Formula, Symmetry, System, Theory, Calculated largest eigenvalue gap in the neighborhood of the Fermi level [eV], Calculated occupied-unoccupied gap [eV]
Cd6 Se5 Te1, No. 146, "neutral selenium antisite on the cadmium site (Se_Cd) (site 3 of 4), 24-atom cell", DFT-r2SCAN, 1.003, 1.003